{"formula": "hexagonal Ga2S3", "sg": "P61", "case": "Se substituting for Ga (site 1 of 2), 1 in 12", "xc": "r2SCAN meta-GGA", "total magnetization of the cell [μB]": 1, "largest local magnetic moment (spin contribution) [μB]": 0.228}
{"formula": "monoclinic AlMg5Ca6", "sg": "#12", "case": "substitutional Mn on the Mg site (Mn_{Mg}) (site 1 of 3), sublattice concentration 1/10", "xc": "PBEsol+SOC", "near-Fermi-level density of states (DOS, window half-width ≈ 0.4 eV) [states/eV per atom]": 0.816, "total magnetization of the cell [μB]": 4.095, "largest local magnetic moment (spin contribution) [μB]": 4.003, "max. abs. orbital moment on a single atom [μB]": 0.021}
{"formula": "tetragonal Ir2Ta", "sg": "#141", "xc": "vdW-DF-cx", "remark": "doubtful: it includes the strain energy of another functional's geometry", "ΔEf [eV atom⁻¹]": -0.7}
{"formula": "(001)-oriented monoclinic IrSbAs surface", "sg": "#14", "case": "8.8-Å-thick slab", "xc": "HSE06 hybrid DFT", "work function φ [eV]": 4.8}
{"formula": "(100)-oriented tetragonal Co2ScBSi surface", "sg": "#107", "case": "5.4-Å-thick slab", "xc": "GAM", "remark": "doubtful: it includes the strain energy of another functional's geometry", "specific surface energy [J m⁻²]": 2.6}
{"formula": "K2MgZrSe2S2", "sg": "P2/m", "xc": "DFT (PBEsol)", "bulk modulus [GPa]": 45}
{"formula": "Ag2ZnGeTe4", "sg": "I-4", "case": "Ga substituting for Ge, 1 in 4", "xc": "r2SCAN meta-GGA", "theoretical width of the largest electronic gap close to EF [eV]": 0.463, "theoretical HOMO-LUMO energy gap ΔEHL [eV]": 0.000}
{"formula": "Ta3Pt", "sg": "Pm-3n", "xc": "DFT (PBEsol)", "ΔEf [eV atom⁻¹]": -0.4}
{"formula": "rhombohedral Pb3Mg2S3Se2", "sg": "#166", "xc": "PET-MAD-S 1.6 (machine-learned potential)", "bulk modulus [GPa]": 58}
{"formula": "monoclinic Pt2ZrS6", "sg": "#12", "case": "nanosheet, 2 ML", "xc": "HSE06+D3", "remark": "doubtful: the cells may differ in a second way, such as a distortion that only some of them made, so their differences needn't come from the stated change", "IP [eV]": 6.7}
{"formula": "α-tantalum hemicarbide", "sg": "#164", "case": "substitutional Ga on the Ta site (Ga_{Ta}), 5.56% Ga doping", "xc": "r²SCAN-L", "near-Fermi-level density of states (DOS, window half-width ≈ 0.4 eV) [states/eV per atom]": 0.281}
{"formula": "Pd3S2", "sg": "R32", "case": "(10-11) surface, 17.5 Å film", "xc": "TM", "remark": "doubtful: it includes the strain energy of another functional's geometry", "specific surface energy [J m⁻²]": 0.7}
{"formula": "trigonal Ga6AuPd5Mg3Ca3", "sg": "#157", "case": "intermediate pair configuration", "xc": "DFT (PBEsol)", "near-Fermi-level density of states (DOS, window half-width ≈ 0.4 eV) [states/eV per atom]": 0.399}
{"formula": "orthorhombic InAuTe2", "sg": "Pbcn, no. 60", "case": "neutral Te-on-Au antisite, 32-atom cell, from the pure elements", "xc": "HSE06+D3(BJ)", "remark": "doubtful: it includes the strain energy of another functional's geometry", "ΔEf [eV]": 0.8}
{"formula": "tetragonal ZnAuNi2", "sg": "#123", "case": "substitutional Hg on the Zn site (Hg_{Zn}), sublattice concentration 1/8", "xc": "GAM", "near-Fermi-level density of states (DOS, window half-width ≈ 0.4 eV) [states/eV per atom]": 1.042, "near-EF spin polarization [%]": -32.06, "total magnetization of the cell [μB]": 3.19, "largest local magnetic moment (spin contribution) [μB]": 0.240}
{"formula": "Ga2AlAs3", "sg": "R3", "case": "Si substituting for Al (site 1 of 2), 1 in 8", "xc": "r2SCAN meta-GGA", "remark": "doubtful", "substitutional energy [eV]": 2.1}